compound	system	theory	remark	result
SiO2(101) (α-cristobalite, 4.9 single silanols/nm²)	band of the bend of CH bonded to two C and Ru (mixed with the C-C stretch of CH bonded to two C and Ru; the 3rd highest in wavenumber of 5 such; 2 modes per cell) at the reacting site before the step O-Ru(C5H5)* + HCOOH → O-Ru(O2CH)* + CpH (earlier: RuCp2 binds at O-H and loses Cp as CpH), cell area 1.6 nm²	r²SCAN+rVV10	-	contribution of the assigned motion to the band 78 %
dmap adsorbed on Ni/Si-terminated NiSi(111) precovered with 13.0 Si per nm²	1.54 nm² cell, dmap: 1-dimethylamino-2-propoxide	r²SCAN+rVV10//rev-vdW-DF2	the same calculation in rev-vdW-DF2 missed its lab check on clean surfaces; the search may have missed a lower arrangement of the layer	formation energy w.r.t. CH4(g) + H2O(g) + NH3(g) + H2(g) 3.18 eV
InGaZnO4 (amorphous, quench rate = 3 K/ps)	O atom (bonded to 2 In and 1 Ga; to 2 In, 1 Ga and 1 Zn without the defect; 2.74 Å from the defect) at an O vacancy holding one H (charge +1; as H on metal; the missing O was bonded to 2 In and 2 Zn; nearest metals Zn at 1.9 Å, In at 2.0 Å, Zn at 2.3 Å, In at 2.4 Å and Ga at 3.4 Å)	r²SCAN	such values missed their lab check; a learned potential made the glass	¹⁷O C_Q -4.05 MHz; quadrupolar asymmetry 0.51
hydroxylated anatase TiO2(001) with 4.7 terminal OH/nm²	reaction OH* + H2S → SH* + H2O (surface group's replacement), 1.28 nm² surface cell	transition-state theory on r²SCAN+rVV10	not checked against measurements; the products lie above the transition state	log10[k(300 °C)/s⁻¹], starting from the adsorbed state 6.3; log10[k(400 °C)/s⁻¹], starting from the adsorbed state 7.2
(0001) slab in vacuum with 7 cation layers cleaved from bulk wurtzite ZnO (space group P6_3mc)	2×2 cell, 2 OH⁻ on the positive face and 2 H⁺ on the negative face, 1 Ca substituting Zn per 36 Å² cell, dopants in the outermost cation layer of the negative face	one-shot HSE06 on r²SCAN+rVV10 orbitals and geometries	the same calculation in r2SCAN+rVV10 missed its lab check	E(Ca at site) − E(Ca at mid-film), negative if favorable -0.135 eV per Ca
otherwise H-covered Ge(001)-2×1	reaction B2H6(g) → BH3* + BH3(g) (dissociative adsorption; one BH3 stays on the B atom) at the two atoms of one dimer (bare Ge and bare B), 2.56 nm² cell	HSE06-D3(BJ)//r²SCAN+rVV10	r2SCAN+rVV10 missed its lab check on barriers; a higher saddle may lie on the way; no saddle was found	Ea from the start of the path 0.66 eV
perovskite BaTiO3:K,Nb with 2 K_Ba and 2 Nb_Ti per 8 formula units	single SQS, zero stress, space group Cm, pseudocubic a ≤ b ≤ c	PBEsol on r²SCAN+rVV10 geometries	not checked against measurements	mean Born effective charge Z*aa of K 1.20 e; mean Born effective charge Z*bb of K 1.20 e; ⟨Z*cc⟩ of K 1.19 e; mean Born effective charge Z*aa of Ba 2.75 e; mean Born effective charge Z*bb of Ba 2.75 e; ⟨Z*cc⟩ of Ba 2.83 e
Mo(110) surface with a 1/2 ML (2×1) oxygen overlayer in threefold sites	F atom (bonded to 3 Mo of the surface; one of 2 alike) of reacted ClF3 (split into Cl (on Mo) and 3 × F (on Mo)), surface coverage 0.89 nm⁻²	r²SCAN+rVV10	other products may be lower	shortest F–Mo_surf bond distance 2.13 Å; d_max(F–Mo_surf) 2.32 Å; height relative to the topmost heavy atom of the surface before adsorption 0.3 Å